Simulation summary

| Crystal | Space group | Case | Functional | Remark | Result |
|---|---|---|---|---|---|
| bulk LaCl3 | P63/m | etch reaction LaCl3(s) + HCOOH(g) → LaCl2(HCOO)(g) + HCl(g) | RPBE//r2SCAN+rVV10 | only r2SCAN+rVV10 has a lab check's verdict | overall reaction energy per atom removed 1.37 eV |
| Si | - | substitutional C next to substitutional Sb, M_tot = 0 μ_B at q = +1, M_tot = 1 μ_B at q = 0 | HSE06 + one-dimensional multiphonon theory | the pair isn't bound at some charges; from an extrapolated curve; near or past the s-wave limit, so it only shows fast capture; such values missed their lab check badly, and real capture can be far faster | direct multiphonon-emission cross section for conduction-band electron capture at 300 K, q = +1 4.4e-13 cm²; direct multiphonon-emission cross section for conduction-band electron capture at 150 K, q = +1 8.1e-13 cm²; direct multiphonon-emission cross section for conduction-band electron capture at 450 K, q = +1 3e-13 cm²; electron capture coefficient Cn at 300 K by direct multiphonon capture, initial charge state +1 9.2e-06 cm³/s; activation energy of the electron capture cross-section near 300 K, charge state +1 -0.02 eV |
| near-interface V_N, SiO2 on the polar faces of Al0.25Ga0.75N | - | Al0.25Ga0.75N (000-1) N-face against SiO2, interface 2, 5.8 Å into Al0.25Ga0.75N, site bonded to 2 Al + 2 Ga | TASK | one site in one model; shallow levels aren't counted; includes a wider rearrangement of the stack | equilibrium charge state with EF = E_VBM of Al0.25Ga0.75N 3 e; q(EF = E_CBM), Al0.25Ga0.75N -1 e |
| a-SiBCN (8 at.% H, Si28B24N54C8H10 supercell) | - | reaction Si-N + CH3OH → Si-OCH3 + H-N of one molecule with one Si-N bond, one bond chosen as representative, 1.75 Å long, coordination 4 N at the attacked Si and 3 Si at the leaving N, angles to the bond at that N 99° and 125° | r2SCAN on r2SCAN+rVV10 geometries | barely checked against measurements; the glass is a bond-switching model; other bonds change too; this glass's gap and easiest reactions may be those of defects; probably about 0.2 eV too low, to judge by coupled cluster on molecules; the attacked bond doesn't fully break | reaction barrier measured from the free molecule and the empty glass 3.46 eV; E_act with respect to the molecule's most favorable state next to the bond 4.00 eV |
| monoclinic HfO2 | P2_1/c, No. 14 | Ba dopant on a Hf site next to Li at an interstitial site, charge 0, spin 1/2, about C1 symmetry, nucleus: O with 1 Li at 1.96 Å, 2 Hf at 2.00 to 2.09 Å, 1 O at 2.06 Å and 1 Ba at 2.51 Å, 2.06 Å from the atom with the most spin | r2SCAN on HSE06 geometries | this charge is never the stable one | nuclear quadrupole coupling constant of ¹⁷O -4.65 MHz; atomic spin population (Voronoi partitioning) 0.357 electrons |
| the reaction CH2CH* → CH2* + CH* on Si-terminated HfSi(210) (axes b < c < a) | - | - | rev-vdW-DF2 | - | length of the breaking C-C bond at the TS 2.29 angstrom; absolute value of the transition-state imaginary frequency, frozen slab 449 cm^-1; net charge on the adsorbate at the saddle point (Bader partitioning) -1.92 e; ZPE correction to Ea,fwd -0.10 eV |
| the reactant complex of the gas-phase oxidative addition Rh(acac) + HF → RhH(acac)F | - | triplet; acac: acetylacetonate | ωB97X-D3(BJ) | - | distance between the F and H atoms whose bond is broken in the reaction 0.96 angstrom; Mayer bond order of the F–H bond broken in the reaction 0.88; distance between the Rh and F atoms that become bonded in the reaction 2.58 angstrom; bond order (Mayer) of the Rh–F bond formed on going from reactants to products 0.15; distance between the Rh and H atoms that become bonded in the reaction 2.46 angstrom; bond order (Mayer) of the Rh–H bond formed on going from reactants to products 0.00 |
| NH2/NH-terminated β-Si3N4(0001) (6.0 NH2 nm⁻², 6.0 NH nm⁻²) | - | band of the symmetric N-H stretch of NH2 bonded to Hf (the lower in wavenumber of 2 such; one mode per cell) at the reacting site before the step N-HfCl(NH2)2* + NH3 → N-Hf(NH2)3* + HCl (earlier: HfCl4 binds at N-H and loses Cl as HCl, then NH3 replaces the grafted group's Cl with NH2, releasing HCl (twice)), cell area 1.5 nm² | rev-vdW-DF2 | not checked against measurements | integrated IR absorption intensity per cell, polarised along the surface normal 0.1 km/mol |
| zinc-blende Si0.5Ge0.5 | - | Sn dopant on a Ge site next to a Si vacancy, an ordered alloy, charge 0, spin 1, about C3v symmetry, nucleus: Si with 3 Ge at 2.39 to 2.44 Å and 1 Sn at 2.70 Å, 4.31 Å from the atom with the most spin, mean of 3 alike | PBEsol on HSE06 geometries | the ground state is unsure; probably depends on the cell's size | atomic spin population (Voronoi partitioning) 0.055 electrons |
| gallium zinc oxide (amorphous, 5 Ga per 1 Zn) | - | Ga atom (bonded to 4 O; to 5 O without the defect; 3.86 Å from the defect) at interstitial H (charge -1; as a hydroxyl; nearest metals Ga at 2.4 Å, Ga at 2.5 Å, Ga at 2.8 Å, Ga at 3.0 Å and Ga at 3.2 Å) | LAK on r2SCAN geometries | such values missed their lab check; a learned potential made the glass; metals trap two of the electrons; includes a lasting rearrangement of the glass | NQCC C_Q for Ga-71 37.8 MHz |
| cubic W | Pm-3n, No. 223 | interstitial Br diffusion, HBr/H2 atmosphere at 1 bar per gas, treated as a dilute solid solution with no compound precipitation | r2SCAN + harmonic transition-state theory | not checked against measurements; the small cell strains the saddle, raising its energy | base-10 logarithm of the permeability in atoms per meter per second at 100 °C -125.6; base-10 logarithm of the permeability in atoms per meter per second at 400 °C -62.2; base-10 logarithm of the permeability in atoms per meter per second at 800 °C -32.6 |
| polar orthorhombic (Pca21) ZrO2 with N on 3.12% of the anion sites and compensating vacancies on 1.56% of the O sites | - | (111) film at -2% biaxial strain, Zr32O61N2 cell, lowest unconstrained path found for polarization reversal in 32 formula units | HSE06 on r2SCAN+rVV10 geometries | - | calculated E_gap (at the transition state) 4.78 eV |
| GaN | - | O dopant on a N site next to H at an interstitial site, spin magnetic moments of 1 and 0 μB in charge states +1 and 0, respectively, metastable in charge state 0 | DD-r2SCAN | one charge is never the lowest (negative U); the pair isn't bound at some charges; such values missed their lab check | E_rel (q = +1, from the q = 0 geometry) 1.02 eV; Huang–Rhys factor in charge state +1, starting from the geometry of charge state 0 23; effective vibrational energy ħΩ of the charge +1 state along the +1/0 configuration coordinate 40 meV; E_rel (q = 0, from the q = +1 geometry) 0.64 eV; Huang–Rhys factor in charge state 0, starting from the geometry of charge state +1 17; effective vibrational energy ħΩ of the charge 0 state along the +1/0 configuration coordinate 32 meV |
| hydroxylated h-La2O3(0001) with 10.0 OH/nm² | - | reaction O-Ta(NtBu)(NEt2)2* + H2O → O-Ta(NtBu)(NEt2)(OH)* + HNEt2 (co-reactant's ligand exchange; following O-H* + Ta(NtBu)(NEt2)3 → O-Ta(NtBu)(NEt2)2* + HNEt2; the grafted Ta is bonded to one O and one OH of the surface), 1.20 nm² surface cell | HSE06-D3(BJ)//r2SCAN+rVV10 | not checked against measurements | adsorption energy prior to reaction, negative for binding -0.83 eV; reaction energy from separated reactants to separated products -0.26 eV; best-site reaction energy including product desorption, from separated reactants to separated products (best of the sites found) -0.47 eV; product-complex energy relative to the separated reactants (products adsorbed, not yet desorbed) -0.77 eV; energy of desorption of the gaseous product 0.51 eV |
| BH3* dissociation into BH2* + H* on the Mo(110) surface at an acac coverage of 2.3 nm⁻² | - | 1.75 nm² cell, acac: acetylacetonate | optB88-vdW//rev-vdW-DF2 | the same calculation in rev-vdW-DF2 missed its lab check on clean surfaces' barriers; the layer rearranges into a higher form than its reference, and a lower one may exist; the layer has a lower arrangement that the search missed; the barrier may be too high, as the path starts above the reactants' lowest state | reverse reaction barrier with respect to separately adsorbed products 0.43 eV |
| α-cristobalite SiO2(101) with 4.9 single Si-OH groups per nm² | - | reaction O-Cu(acac)* + HCOOH → O-Cu(O2CH)* + Hacac (co-reactant's ligand exchange; following O-H* + Cu(acac)2 → O-Cu(acac)* + Hacac; the grafted Cu is bonded to one O of the surface), 1.63 nm² surface cell | RPBE//r2SCAN+rVV10 | r2SCAN+rVV10 missed its lab check on barriers; a higher saddle may lie on the way | forward reaction barrier from the adsorbed state 1.25 eV; ETS − E(separated reactants) 1.03 eV; reverse barrier from the adsorbed products 0.09 eV; maximum uphill energy along the full pathway through desorption, from any state to any later one 1.25 eV |
| amorphous InGaZnO_x (In/Ga/Zn molar ratio 1/1/2) | - | O atom (bonded to 1 Ga and 2 Zn; 3.06 Å from the defect) at an O vacancy holding one H (charge +1; as H on metal; the missing O was bonded to 1 Ga and 3 Zn; nearest metals Zn at 1.8 Å, Zn at 1.8 Å, Zn at 2.2 Å, Ga at 2.7 Å and Zn at 3.3 Å) | r²SCAN | such values missed their lab check; a learned potential made the glass | C_Q(¹⁷O) 4.58 MHz; asymmetry ηQ of the quadrupole coupling tensor 0.33 |
| gallium zinc oxide (amorphous, 1 Ga per 5 Zn) | - | O atom (neighbours Zn at 1.92 Å (which has 4 O), Ga at 1.96 Å (5 O), Zn at 2.05 Å (4 O), Zn at 2.11 Å (4 O)), sample 6, generated by quenching, no defect introduced, smeared by 1 eV, energy axis anchored to the peak position measured for ZnO | r2SCAN with half a core hole | such values missed their lab check; a learned potential made the glass | O K-edge XANES onset energy at σ = 0.25 Mb 532.31 eV; O K-edge absorption centroid position in the 528–548 eV window 538.90 eV; energy position of peak 1 of 3 in the O K-edge X-ray absorption near-edge structure 536.0 eV; photon energy of O K-edge absorption peak 2 of 3 539.9 eV; oxygen K-edge NEXAFS peak position (3rd peak out of 3) 546.1 eV |
| indium zinc oxide (amorphous, 1 In per 2 Zn) | - | Zn atom (bonded to 3 O; to 4 O without the defect; 1.75 Å from the defect) at an O vacancy holding one H (charge -1; as H on metal; the missing O was bonded to 4 Zn; nearest metals Zn at 1.7 Å, Zn at 1.7 Å, Zn at 1.9 Å, Zn at 2.3 Å and Zn at 3.2 Å) | HSE06 on r2SCAN geometries | such values missed their lab check; a learned potential made the glass; it may ionize in a larger cell; metals trap two of the electrons, and in HSE06 such forms are almost never as stable as charge +1 | ⁶⁷Zn quadrupole coupling C_Q (eQV_zz/h) 12.4 MHz |
| bare (0001)-oriented titanium surface | - | Hf atom (in Cl2Hf; bonded to 2 Cl, and to 5 Ti of the surface) of reacted HfCl4 (split into Cl2Hf (on Ti) and 2 × Cl (on Ti)), coverage = 0.84/nm2 | r2SCAN+rVV10 | other products may be lower | bond distance R(Hf–Cl) 2.51 angstrom; min. Hf-Ti bond length (to surface) 2.48 angstrom; largest Hf(adsorbate)–Ti(surface) bond distance 3.29 angstrom; z coordinate relative to the highest non-hydrogen atom of the slab without adsorbate 1.9 angstrom |
| amorphous InGaZnO_x (In/Ga/Zn molar ratio 2/1/1) | - | O atom (bonded to 2 In and 1 Ga; to 3 In and 1 Ga without the defect; 3.45 Å from the defect) at an O vacancy with one H 2.3 Å away (charge -1; as H on metal; the missing O was bonded to 1 In and 2 Ga; the metals nearest to the vacant site are Ga at 1.7 Å, In at 1.7 Å, Ga at 2.2 Å, Zn at 3.2 Å and In at 3.2 Å) | r²SCAN | such values missed their lab check; a learned potential made the glass; it may ionize in a larger cell; metals trap two of the electrons, and in HSE06 such forms are almost never as stable as charge +1; the sign means little, as η is near 1 | C_Q(¹⁷O) 4.31 MHz; asymmetry ηQ of the quadrupole coupling tensor 0.93 |
| a shorted capacitor of polar (Pca21) Hf0.5Zr0.5O2 (001) between O-ended IrO2(100) electrodes | - | 8 cation planes thick, ordered alloy, rutile IrO2 strained to fit the film, abrupt single-domain model, polarization counted from cubic fluorite, with 1/2 O added for each outermost cation at its top interface, polarized toward the top interface | LDA on r2SCAN+rVV10 geometries | not checked against measurements; an electrode reconstructed | out-of-plane E-field in the film (negative if depolarizing) 3.8 MV/cm |
| cubic BN | F-43m, No. 216 | Mg dopant on a B site next to a Si dopant on a B site, charge +1, spin 1/2, about Cs symmetry, nucleus: N with 4 B at 1.56 to 1.57 Å, 2.32 Å from the atom with the most spin | r2SCAN on HSE06 geometries | in a test radical the isotropic part was over 25% off the all-electron value | a_iso(¹⁴N) 5.89 MHz; dipolar hyperfine coupling T of ¹⁴N (A∥ = A_iso + 2T) 3.98 MHz |
| anatase TiO2(001), initially without adsorbates, modified by swapping 10.9 O per square nanometre for 2 F apiece | - | 1.28 nm² surface cell | r2SCAN+rVV10 | a rebuilt layer, which a real surface needn't reach; the starting surface has a lower form | valence-band maximum (VBM) of the upper half-slab on the absolute vacuum scale -9.49 eV; lowest empty level of the top half of the slab, measured from vacuum -6.72 eV |